Simulation summary

P42/mnm TiO2(100) on Fdd2 Sr3P4(010) / r2SCAN+rVV10 / separation work 0.777 J m⁻² / smallest cross-interface atomic separation 2.38 Å / interface dipole potential 2.29 eV